Computed values

DFT-r2SCAN gives monoclinic La3Si5Y2 (C2/m, #12) a density of 5.02 g/cm³, a cohesive energy of 5.13 eV/atom and a states at Fermi level of 0.63 per eV per atom.
r²SCAN+U gives MnRu2O6 (P-31m) a density of 6.06 g/cm³ and an energy above competing phases of 60 meV/atom.
DFT-r2SCAN predicts that hexagonal NiPd3 (P6_3/mmc, #194) has a density of 11.06 g/cm³, an energy above competing phases of 58 meV/atom, a cohesive energy of 4.20 eV/atom and a states at Fermi level of 0.83 per eV per atom.
DFT-r2SCAN predicts that Ti4CoIr (Cmmm) has a density of 8.19 g/cm³, an energy above competing phases of 13 meV/atom, a cohesive energy of 5.63 eV/atom and a states at Fermi level of 0.64 per eV per atom.
r²SCAN+rVV10 gives rhombohedral Ir2OS3 (R3m, #160) a density of 8.67 g/cm³, an energy above competing phases of 207 meV/atom and a cohesive energy of 5.00 eV/atom.
r²SCAN+rVV10 gives trigonal Bi5Ga3 (P-3m1, #164) a density of 8.03 g/cm³, an energy above competing phases of 10 meV/atom, a cohesive energy of 2.72 eV/atom and a states at Fermi level of 0.13 per eV per atom.
DFT-r2SCAN gives HfTa2W4 (P1) a density of 17.38 g/cm³, an energy above competing phases of 66 meV/atom, a cohesive energy of 7.80 eV/atom and a states at Fermi level of 0.62 per eV per atom.
DFT-r2SCAN gives cubic Co16HfMn7Si8 (Fm-3m, #225) a density of 8.05 g/cm³, an energy above competing phases of 20 meV/atom, a cohesive energy of 4.93 eV/atom and a states at Fermi level of 0.21 per eV per atom.